Simulation summary

When Mo2GaC in P-6m2, no. 187 is calculated with DFT-r2SCAN, the mean Fermi velocity is 3.761 10⁵ m/s.

When Hg3Mg5S7Se in P3m1, no. 156 (+2% (0001) biaxial strain) is calculated with SevenNet-l3i5 (machine-learned potential), the volume is 25.6 Å³/atom.

We ran DFT-HSE06 on SbMnSe5 in P21/m, no. 11 and found that its net magnetic moment is 0.46 μB/atom.

When Hf2Rh2GaAl in P-6m2 is calculated with DFT-HSE06, the lowest optical phonon at the zone centre (negative if imaginary) is -49.40 cm⁻¹.

We ran DFT-PBEsol on B6AlPSb6 in Imm2, no. 44 and found that its hole mass (harmonic mean over directions) is 0.210 m_e.

We ran DFT-r2SCAN on CaEuMg4Cu4 in P-1, no. 2 (remark: doubtful: it includes the strain energy of another functional's geometry) and found that its formation energy is -0.09 eV/atom.

We ran SCAN+rVV10 on ordered Cd0.2Zn0.8O in I4/mmm, no. 139 and found that its computed smallest direct gap is 2.070 eV.

We ran DFT-r2SCAN on TaCoSi in Pnma, no. 62 and found that its volume is 13.1 Å³/atom.

When Pb2TaO4 in I4/mmm, no. 139 is calculated with DFT (LDA), the formation energy is -2.15 eV/atom.

When SbSc3S4Te2 in Cm, no. 8 is calculated with DFT-r2SCAN, the hole mass (harmonic mean over directions) is 1.268 m_e.

We ran DFT-r2SCAN on Pd3Si4 in R-3m, no. 166 (-1.2% (0001) biaxial strain) and found that its volume is 15.6 Å³/atom.

We ran rev-vdW-DF2 on NbWTa2Te8 in Pmm2, no. 25 and found that its density of states within about 0.4 eV of the Fermi level is 0.650 states/eV per atom.

We ran r2SCAN+D3(BJ) on AgGaSTe in R3m and found that its density is 6.004 g/cm³ and its lattice constant a is 3.991 Å.

When CrNi6Sn in P4/mmm, no. 123 is calculated with DFT-PBEsol, the net magnetic moment is 0.23 μB/atom.

When BaPdS3 in P63/mmc, no. 194 is calculated with DFT-r2SCAN, the mean electron effective mass is 0.45 m_e.

We ran DFT-PBEsol on SrInAlF6 in P312, no. 149 and found that its hole mass (harmonic mean over directions) is 1.711 m_e, its shear modulus (Hill average) is 5.85 GPa, its Young's modulus (Hill average) is 16.56 GPa, its elastic constant C11 is 66.31 GPa and its elastic constant C12 is 60.35 GPa.